Calculated properties

DFT-r2SCAN gives a neutral boron antisite on the arsenic site (BAs) in cubic BAs (32-atom cell) a mean outward NN displacement Δr around the defect of -0.242 Å and a largest displacement magnitude among host-lattice atoms of 0.242 Å.